r2SCAN+D3(BJ) gives a sheet of Hf2TiS5Se (Cm) (3 layers) an EA of 5.58 eV.
r2SCAN predicts that the (11-20) surface plane of wurtsalt N2ZnZr (4.9 Å thick film) has an EA of 2.26 eV.
r2SCAN+D4 gives a 2D sheet of B2C8CuN8 an EA of 7.40 eV.
PBEsol+SOC gives the (100) surface plane of monoclinic CCl2Eu2N2 (C2/m, no. 12) (9.4 Å thick film) an EA of 1.61 eV.
MVS gives the (0001) surface plane of trigonal Pd2Se6Te (P-31m, no. 162) (4.8 Å thick film) an EA of 5.15 eV.
HSEsol gives the (010) surface plane of monoclinic AsCdGeP (Cc, no. 9) (8.2 Å thick film) an EA of 4.25 eV.
HSE06 predicts that the (110) surface plane of tetragonal ordered In0.5Al0.5P (I-42d, no. 122) (6.0 Å thick film) has an EA of 4.55 eV.
HSE06 predicts that the (110) surface plane of orthorhombic AuInSe3Sn (Cmcm, no. 63) (11.5 Å thick film) has an EA of 4.68 eV.
vdW-DF2 predicts that the (010) surface plane of monoclinic BiCuS3Sr (P21/m, no. 11) (7.9 Å thick film) has an EA of 3.57 eV.
PBEsol predicts that the (100) surface plane of monoclinic AsCa2NZn (P21/m, no. 11) (12.7 Å thick film) has an EA of 1.85 eV.
PBEsol gives the (11-20) surface plane of rhombohedral CuK4RbSb2 (R-3m, no. 166) (11.8 Å thick film) an EA of 2.19 eV.
r2SCAN predicts that the (001) surface of MgCd2SSe2 (Immm) (11.7 Å film) has an EA of 4.98 eV.
r2SCAN gives the (100) surface plane of monoclinic Cl2CsCu2I (P21/m, no. 11) (7.1 Å thick film) an EA of 1.93 eV.
SCAN+rVV10 predicts that the (100) surface plane of monoclinic F6FeY (C2/m, no. 12) (13.1 Å thick film) has an EA of 8.14 eV.
PBEsol gives the (110) surface plane of cubic Ba2O6SbTb (Fm-3m, no. 225) (8.9 Å thick film) (remark: doubtful: the run may have ended in a false, metastable or unconverged electronic or spin state) an EA of 3.73 eV.
PBEsol gives the (11-20) surface plane of rhombohedral F6PdZn (R-3, no. 148) (5.0 Å thick film) an EA of 7.15 eV.